orthorhombic MgRh3B in Amm2, no. 38 was studied in r²SCAN, where its abs(C_Q) for B equals 0.285 MHz and its B NQR frequency ν_NQR (highest line) equals 0.144 MHz.
orthorhombic Ba2AlBiSb in Pmmn, no. 59 was studied in r²SCAN+rVV10, where its abs(C_Q) for Al equals 7.90 MHz, its Al NQR frequency ν_NQR (highest line) equals 2.20 MHz, its bismuth electric field gradient (V_zz) equals 51.6 ×10²¹ V/m², its electric field gradient asymmetry η at the bismuth nucleus equals 0.20, its abs(C_Q) for Bi equals 527 MHz and its Bi NQR frequency ν_NQR (highest line) equals 87.5 MHz.